Calculated properties

According to PET-OMat-S (machine-learned potential), rhombohedral Cd₃PbS₂Se₂ (R3m) (remark: without LO-TO splitting) has a maximum zone-center phonon frequency (no LO-TO splitting) of 247 cm-1. According to HSE06 hybrid DFT, CoNi2Ga (P4/mmm) (-2% biaxial strain in the (001) plane) (remark: without LO-TO splitting) has a maximum zone-center phonon frequency (no LO-TO splitting) of 277 cm-1. According to DFT (PBEsol), orthorhombic AuCs₂Sb (Cmcm) (remark: without LO-TO splitting) has a maximum zone-center phonon frequency (no LO-TO splitting) of 176 cm-1. At the PET-OMat-S (machine-learned potential) level, hexagonal AlMg₂Pt (P6₃/mmc) (remark: without LO-TO splitting) shows a maximum zone-center phonon frequency (no LO-TO splitting) of 329 cm-1. According to PET-OMat-S+D3(BJ) (machine-learned potential), trigonal Hg₄Mg₄S₇Se (P3m1) (remark: without LO-TO splitting) has a maximum zone-center phonon frequency (no LO-TO splitting) of 379 cm-1. At the HISS level, ZrFeSi (P4/nmm) (remark: without LO-TO splitting) shows a maximum zone-center phonon frequency (no LO-TO splitting) of 429 cm-1. According to rVV10, monoclinic Cl₄H₂Si₂ (P2₁/c) (6 GPa) (remark: without LO-TO splitting) has a maximum zone-center phonon frequency (no LO-TO splitting) of 2312 cm-1. According to HSE06+D3(BJ), triclinic C₂₄H₁₂B₂N₄S₄ (P1̄) (2 GPa) (remark: without LO-TO splitting) has a maximum zone-center phonon frequency (no LO-TO splitting) of 3260 cm-1. According to PET-OMat-S (machine-learned potential), Mo8Sn (I4/mmm) (remark: without LO-TO splitting) has a maximum zone-center phonon frequency (no LO-TO splitting) of 218 cm-1. According to DFT (PBEsol), AgInSn (C2/m) (remark: without LO-TO splitting) has a maximum zone-center phonon frequency (no LO-TO splitting) of 145 cm-1. At the r2SCAN+D3(BJ) level, triclinic C₂₆H₁₀N₄ (P1̄) (2 GPa) (remark: without LO-TO splitting) shows a maximum zone-center phonon frequency (no LO-TO splitting) of 3225 cm-1. At the DFT (PBEsol) level, hexagonal HfMo₄N₂Si (P6̄m2) (remark: without LO-TO splitting) shows a maximum zone-center phonon frequency (no LO-TO splitting) of 484 cm-1. At the DFT-LDA level, rhombohedral GeSeSnTe (R3m) (remark: without LO-TO splitting) shows a maximum zone-center phonon frequency (no LO-TO splitting) of 177 cm-1. At the MACE-MPA-0 (machine-learned potential) level, trigonal CoGeNi₃Si (P3m1) (remark: without LO-TO splitting) shows a maximum zone-center phonon frequency (no LO-TO splitting) of 337 cm-1. According to PET-MAD-S 1.6 (machine-learned potential), monoclinic Pb₅SrTe₆ (C2/m) (remark: without LO-TO splitting) has a maximum zone-center phonon frequency (no LO-TO splitting) of 122 cm-1. At the PET-OMat-S (machine-learned potential) level, rhombohedral AlCu₃Ni₃Rh (R3m) (remark: without LO-TO splitting) shows a maximum zone-center phonon frequency (no LO-TO splitting) of 326 cm-1. At the MACE-MPA-0 (machine-learned potential) level, cubic Hg₇Pt (Fm3̄m) (remark: without LO-TO splitting) shows a maximum zone-center phonon frequency (no LO-TO splitting) of 92 cm-1. According to DFT (PBEsol), cubic FeNSc₃ (Pm3̄m) (remark: without LO-TO splitting) has a maximum zone-center phonon frequency (no LO-TO splitting) of 476 cm-1. At the MACE-MPA-0 (machine-learned potential) level, monoclinic MnRuSi₂ (P2₁) (remark: without LO-TO splitting) shows a maximum zone-center phonon frequency (no LO-TO splitting) of 414 cm-1. According to DFT-LDA, tetragonal Al₂CdZr (P4/mmm) (remark: without LO-TO splitting) has a maximum zone-center phonon frequency (no LO-TO splitting) of 309 cm-1. At the DFT (PBEsol) level, tetragonal CoPt₅ (P4/mmm) (remark: without LO-TO splitting) shows a maximum zone-center phonon frequency (no LO-TO splitting) of 248 cm-1. At the HSE06+D3(BJ) level, monoclinic C₁₄H₈Te₂ (P2₁/c) (remark: without LO-TO splitting) shows a maximum zone-center phonon frequency (no LO-TO splitting) of 3223 cm-1. According to PET-OMat-S (machine-learned potential), rhombohedral Cd₃Se₂Te₂Zn (R3m) (remark: without LO-TO splitting) has a maximum zone-center phonon frequency (no LO-TO splitting) of 183 cm-1. According to HSE06 hybrid DFT, orthorhombic BiLa₄Te₃ (Cmmm) (remark: without LO-TO splitting) has a maximum zone-center phonon frequency (no LO-TO splitting) of 148 cm-1. According to DFT (PBEsol), YPt5As (P4/mmm) (remark: without LO-TO splitting) has a maximum zone-center phonon frequency (no LO-TO splitting) of 243 cm-1. At the r2SCAN meta-GGA level, nickeline (AsNi) (biaxial ε_∥ = +1.5%, (101̄0) plane) (remark: without LO-TO splitting) shows a maximum zone-center phonon frequency (no LO-TO splitting) of 268 cm-1. According to DFT-LDA, anti-CdCl2-type Cs₂O (R3̄m) (biaxial ε_∥ = +3%, (0001) plane) (remark: without LO-TO splitting) has a maximum zone-center phonon frequency (no LO-TO splitting) of 300 cm-1. At the PET-OMat-S (machine-learned potential) level, Pb4SnSe3Te2 (R3m) (remark: without LO-TO splitting) shows a maximum zone-center phonon frequency (no LO-TO splitting) of 144 cm-1. At the DFT (PBEsol) level, hexagonal GaGeY (P6₃/mmc) (remark: without LO-TO splitting) shows a maximum zone-center phonon frequency (no LO-TO splitting) of 269 cm-1. At the HSE06 hybrid DFT level, cubic Au₂In₃Zn (Pn3̄m) (remark: without LO-TO splitting) shows a maximum zone-center phonon frequency (no LO-TO splitting) of 165 cm-1. According to PET-OMat-S (machine-learned potential), rhombohedral Hg₅Mg₂Se₂Te₅ (R3m) (remark: without LO-TO splitting) has a maximum zone-center phonon frequency (no LO-TO splitting) of 280 cm-1. According to rVV10, C10H8BI2N2 (P-1) (remark: without LO-TO splitting) has a maximum zone-center phonon frequency (no LO-TO splitting) of 3125 cm-1.